[r²SCAN] (110) Be5O5H surface in Cm, no. 8: E_surf = 0.7 J/m^2
[r²SCAN] cesium lead germanide (Cs2PbGe) in R3, no. 146, (3-1-21) facet (remark: perhaps lowered by a distortion): E_surf = 0.2 J/m^2
[r²SCAN] indium nitride (InN), (20-21) facet: E_surf = 1.8 J/m^2
[r2SCAN+rVV10] (211) Ca2AlGeO6 surface in Fm-3m, no. 225: E_surf = 1.6 J/m^2
[r2SCAN+rVV10] BaTaO3 in Pm-3m, (111) surface: E_surf = 1.7 J/m^2
[r²SCAN] IrBe in P-6m2, (10-10) surface: E_surf = 2.6 J/m^2
[r²SCAN] zinc hafnium nitride (ZnHfN2) in Pna2_1, no. 33, (120) facet: E_surf = 1.8 J/m^2
[r2SCAN+rVV10] (100) HgGa4As4Te surface in P1, no. 1 (remark: may be polar): E_surf = 0.8 J/m^2
[r²SCAN] copper scandium nitride (CuSc6N4) in I4/mmm, no. 139, (112) facet: E_surf = 1.4 J/m^2
[r²SCAN] La-Pd-Au compound LaPd4Au in F-43m, no. 216, (211) facet: E_surf = 1.4 J/m^2
[r2SCAN+rVV10] indium zirconium selenide (In2ZrSe3) in P2_1/m, no. 11, (20-1) facet: E_surf = 0.2 J/m^2
[r²SCAN] Ta3SiO6 in R-3m, (10-14) surface: E_surf = 1.4 J/m^2